According to r²SCAN+rVV10, SiCl4 adsorbed on bare α-Al2O3(1-102) (coverage 0.82 per nm², intact) (remark: a bond of the surface opens) has a shortest adsorbate–surface Cl–Al distance of 2.31 Å, a shortest adsorbate–surface Si–O distance of 1.66 Å and a largest change in Si-Cl bond length on adsorption of 0.288 Å.